{"compound": "a-InGaZnO4 (cooling rate 270 K/ps)", "system": "Ga atom (bonded to 5 O; to 4 O without the defect; 2.55 Å from the defect) at interstitial H (charge -1; as a hydroxyl; nearest metals Ga at 2.6 Å, Zn at 2.6 Å, Ga at 2.7 Å, Zn at 2.7 Å and In at 3.0 Å)", "method": "LAK on r2SCAN geometries", "remark": "such values missed their lab check; a learned potential made the glass; it may ionize in a larger cell; metals trap two of the electrons, and in HSE06 such forms are almost never as stable as charge +1; includes a lasting rearrangement of the glass; the sign means little, as η is near 1", "NQCC C_Q for Ga-71 [MHz]": 11.5}